1. Rb2SiTe2S (P-1): r2SCAN+rVV10 energy offset between the first and second valence bands 0.03 eV
2. NaLiScCl5 (C2/c): r2SCAN+rVV10 energy offset between the first and second valence bands 0.00 eV
3. Ag2Cd3P10 (R3m): DFT-r2SCAN energy offset between the first and second valence bands 0.00 eV
4. C8H8Cl2O4S (P-1): r2SCAN+rVV10 energy offset between the first and second valence bands 0.10 eV